Calculated properties

BaCd₂P₂ (101̄2) surface in No. 164
functional: DFT (r2SCAN)
surface energy: 0.62 J/m²

AuSe4S2Br2 in P-1
functional: r2SCAN, with a whole hole
cross-section at the first peak of the S K edge with a whole hole: 0.404 Mb
first peak of the S K edge with a whole hole: 2471.13 eV
first inflection of the S K edge with a whole hole: 2470.6 eV
tallest peak of the S K edge with a whole hole: 2471.1 eV

Rb₂InGe₄As₇ in No. 8
functional: Boltzmann equation in the hybrid HSE06
share of the lattice thermal conductivity that is tunnelling between modes at 300 K by the Boltzmann equation in HSE06: 6.00 %
mean width of the phonons, as a share of their frequency, at 300 K by the Boltzmann equation in HSE06: 1.70 %
mean lattice thermal conductivity in HSE06 at 300 K: 1.3 W/(m K)

SrNi₃Ga₂ in No. 65, spin-orbit: if heavy
functional: isotropic Eliashberg theory in r2SCAN
superconducting temperature by isotropic Eliashberg theory: 0.6 K

ZnAlAsS in No. 31
functional: DFT (r2SCAN)
bulk modulus: 74 GPa

AlMoO₄ in No. 65
functional: r2SCAN+U
free path beyond which half of the heat is carried at 300 K by the Boltzmann equation in r2SCAN+U: 32.4 nm
share of the heat-carrying phonons' scattering that is by four-phonon collisions at 300 K by the Boltzmann equation in r2SCAN+U: 4.6 %
share of the lattice thermal conductivity in r2SCAN+U at 300 K that is left in grains of 50 nm: 54.6 %

CuSi₂P₃ (010) surface in No. 9
functional: r2SCAN+rVV10
ionization potential: 4.98 eV

YGeTe₄ in No. 36
functional: Meep, on r2SCAN+rVV10
wire-grid extinction ratio at 248 nm: 32.4 dB
wire-grid transmittance at 248 nm: 46 %

Sr₄Zr₃TiO₁₂ in No. 123
functional: DFT (r2SCAN)
volume: 13.7 Å³ per atom

KMn(CO₃)₂ in No. 2
functional: r2SCAN+U
shear modulus: 28 GPa
Young's modulus: 71 GPa

Y₆In₂O in No. 225, wavelength: 555, thickness: 200
functional: DFT-PBEsol
yellowness b*: 8
chroma C*: 8
share of sunlight that a flat surface absorbs: 43 %
transmittance of daylight through a film 200 nm thick: 0.00 %
width of the hyperbolic range of photon energy: 0.00 eV
contrast of the reflectance between polarisations at 555 nm: 0 points

chalcopyrite GaSb₀.₅As₀.₅
functional: r2SCAN+rVV10
lattice thermal conductivity along a at 300 K by the Boltzmann equation in r2SCAN: 22.67 W/(m K)
lattice thermal conductivity along b at 300 K by the Boltzmann equation in r2SCAN: 22.67 W/(m K)
lattice thermal conductivity along c at 300 K by the Boltzmann equation in r2SCAN: 19.90 W/(m K)
free path beyond which half of the heat is carried at 300 K by the Boltzmann equation in r2SCAN: 184.2 nm
mean lattice thermal conductivity with one isotope of each element at 300 K by the Boltzmann equation in r2SCAN: 22.12 W/(m K)
share of the heat-carrying phonons' scattering that is by four-phonon collisions at 300 K by the Boltzmann equation in r2SCAN: 10.2 %

Na2MgGeO4 in Pc
functional: DFT (r2SCAN)
electronic permittivity by r2SCAN: 2.59

BiMnInO5 in Pbam, (201) surface
functional: r2SCAN+U
surface energy: 0.84 J/m²

ZnGaAsS in No. 160
functional: r2SCAN's bands fitted to HSE06's (with spin-orbit coupling)
band gap of the bands used, in HSE06 with spin-orbit coupling: 1.92 eV

copper chromium diselenide (CuCrSe₂) in No. 160
functional: Boltzmann equation in the hybrid HSE06
share of the lattice thermal conductivity that is tunnelling between modes at 300 K by the Boltzmann equation in HSE06: 6.92 %
mean width of the phonons, as a share of their frequency, at 300 K by the Boltzmann equation in HSE06: 6.60 %

Bi₂TeS₂ in No. 160
functional: AMSET without the carriers' screening of phonons (r2SCAN's bands fitted to HSE06's, with spin-orbit coupling)
share of polar phonons in the pure crystal's scattering of electrons at 600 K: 93 %
ratio of the best axis's peak power factor with electrons at 600 K by AMSET to the worst axis's at that doping: 54.8
peak power factor with electrons at 600 K by AMSET along the best axis: 6.2 μW/(cm K²)
conductivity with 10¹⁹ electrons per cm³ at 600 K by AMSET: 79 S/cm
mobility with 10¹⁹ electrons per cm³ at 600 K by AMSET: 49 cm²/(V s)

bismuth monotelluride (BiTe) in No. 225
functional: r2SCAN+rVV10
density: 8.40 g/cm³
energy above competing phases: 159 meV/atom
cohesive energy: 2.60 eV/atom
states at Fermi level: 0.70 per eV per atom
experiment: BiTe (tsumoite, P-3m1): density 8.23 g/cm³ (calculated from X-ray cell)

Bi₂GeS₄ in No. 166
functional: r2SCAN+rVV10
net moment: 0.00 μB per atom

Ti₃AlO in No. 63
functional: DFT (r2SCAN)
density: 4.49 g/cm³
energy above competing phases: 59 meV/atom
cohesive energy: 5.42 eV/atom
states at Fermi level: 0.73 per eV per atom

Sc₄Se₃S₂ in No. 12
functional: DFT-PBEsol
volume: 20.6 Å³ per atom

Cu₂MgSiSeS₃ in No. 31
functional: DFT (r2SCAN)
net moment: 0.00 μB per atom

beta-magnesium molybdate
functional: the Bethe-Salpeter equation for an X-ray absorption spectrum (on r2SCAN's bands)
remark: at one of O's 5 sites
cross-section at the first peak of the O K edge by the Bethe-Salpeter equation: 2.09 Mb

Cu₄W₅O₁₇ in No. 2
functional: hybrid DFT (HSE06)
theoretical least direct gap: 2.34 eV
density: 7.29 g/cm³
energy above competing phases: 69 meV/atom